Simulation summary

When CHf2N3Nb2 (Pmmm, #47) is calculated with HSE06 (remark: doubtful: it includes the strain energy of another functional's geometry), the formation enthalpy is -1.40 eV/atom.
We ran rev-vdW-DF2 on As2BiLu3 (P-3m1, #164) and found that its formation enthalpy is -1.18 eV/atom.
We ran RPA@r2SCAN on Ir3Si (I4/mcm) (remark: doubtful: it includes the strain energy of another functional's geometry) and found that its formation enthalpy is -0.36 eV/atom. Experiment gives it a formation enthalpy of -36.7 kcal/mol, or -0.398 eV/atom (298 K).
When Ag2Ga2S3Te (C2, #5) is calculated with MACE-MPA-0 (machine-learned potential), the formation enthalpy is -0.44 eV/atom.
When Na2Mg2PAs (P4mm) is calculated with PET-MAD-S 1.6 (machine-learned potential), the formation enthalpy is -0.78 eV/atom.
When AsBIn3Sb3 (R3m, #160) is calculated with r2SCAN, the formation enthalpy is 0.06 eV/atom.
When LiMgSb (P63mc) is calculated with PBEsol, the formation enthalpy is -0.50 eV/atom.
When Al6ScY2 (P6/mmm, #191) is calculated with TM, the formation enthalpy is -0.49 eV/atom.
We ran HSE06 on Mn4Pd3Pt (P4/mmm, #123) (remark: not the ground state) and found that its formation enthalpy is -0.71 eV/atom.
We ran SOGGA on Al4Cu3Ru (P4/mmm, #123) and found that its formation enthalpy is -0.35 eV/atom.
When Al2SeTe3Zn (P1, #1) is calculated with PBEsol, the formation enthalpy is -0.50 eV/atom.
We ran vdW-DF-C09 on HfSi6W2 (C222, #21) and found that its formation enthalpy is -0.40 eV/atom.
We ran PBEsol on MgS2Se2Zn3 (R3m, #160) and found that its formation enthalpy is -0.69 eV/atom.
When GeMgO4Pb (Pmc21, #26) is calculated with LDA (remark: doubtful: the cell isn't fully relaxed), the formation enthalpy is -1.54 eV/atom.
When CuIrLaZn (R3m, #160) is calculated with HSE06, the formation enthalpy is -0.45 eV/atom.
We ran HSE06 on Al3BMo8 (P422, #89) and found that its formation enthalpy is 0.01 eV/atom.
We ran LDA on Li2S4SiZn (I-4, #82) (remark: doubtful: it includes the strain energy of another functional's geometry) and found that its formation enthalpy is -1.11 eV/atom.
When BaIn2Se4 (I422, #97) is calculated with HSE06, the formation enthalpy is -1.18 eV/atom.
When InAl3AsSb3 (Amm2) is calculated with PBEsol, the formation enthalpy is -0.15 eV/atom.
When Ag2CuPt5 (I4/mmm, #139) is calculated with rVV10, the formation enthalpy is 0.00 eV/atom.
We ran LAK on Ca2GaIO6 (R3, #146) (remark: doubtful: it includes the strain energy of another functional's geometry) and found that its formation enthalpy is -2.04 eV/atom.
We ran rVV10 on GeLuTe3 (P-31m, #162) and found that its formation enthalpy is -0.66 eV/atom.
When AsSBr (P-1) is calculated with PET-OMat-S+D3(BJ) (machine-learned potential), the formation enthalpy is -0.46 eV/atom.
When LaNZn (P42/mmc, #131) is calculated with HSE06 (remark: doubtful: it includes the strain energy of another functional's geometry), the formation enthalpy is -0.50 eV/atom.